| crystal | system | method | remark | result |
|---|---|---|---|---|
| wurtzite beryllium oxide | cadmium incorporated on the beryllium sublattice (Cd(Be)), in the growth that favours it most, with chemical potentials relative to the elements of -1.42 eV for Cd and -4.85 eV for Be | r²SCAN with HSE06 band edges + a polaron self-interaction correction | not converged with the cell's size; not checked against measurements | defect formation energy of the +1 charge state for EF at the valence band edge 2.16 eV |
| zircon-type ZrSiO4 | tantalum interstitial (Ta(i)), in the growth that favours it most, with chemical potentials relative to the elements of -0.46 eV for Ta | r²SCAN with HSE06 band edges | a lower state may be missing; an unsure finite-size correction; not checked against measurements | defect formation energy of the +5 charge state for EF at the valence band edge -10.29 eV; defect formation energy of the +4 charge state for EF at the valence band edge -7.82 eV; defect formation energy of the +3 charge state for EF at the valence band edge -4.99 eV; defect formation energy of the -5 charge state for EF at the valence band edge 38.79 eV; formation energy (EF = Eg/2) 4.68 eV |